{"formula": "barium yttrium oxide (BaY₂O₄)", "sg": "Pnma, orthorhombic", "xc": "HSE06", "electronic permittivity": 3.81, "refractive index": 1.95, "birefringence": 0.025, "reflectance below the gap": 0.104, "electronic polarisability [Å³ per formula unit]": 12.6}
{"formula": "V₂SrBa₂O₈", "sg": "R3̄m, rhombohedral", "xc": "r²SCAN", "remark": "has imaginary modes", "electronic permittivity": 3.65, "refractive index": 1.91, "birefringence": 0.027, "reflectance below the gap": 0.098, "electronic polarisability [Å³ per formula unit]": 22.4, "highest polar longitudinal frequency [cm-1]": 975}
{"formula": "Bi₂HoO₄Br", "sg": "P4/mmm, tetragonal", "xc": "HSE06", "electronic permittivity": 5.13, "refractive index": 2.26, "birefringence": 0.154, "reflectance below the gap": 0.150, "electronic polarisability [Å³ per formula unit]": 19.1}
{"formula": "B2 strontium telluride", "xc": "HSE06", "electronic permittivity": 6.78, "refractive index": 2.60, "birefringence": 0.000, "reflectance below the gap": 0.198, "electronic polarisability [Å³ per formula unit]": 10.5, "observed": "SrTe (Fm-3m): refractive index = 2.408 (at 589 nm)"}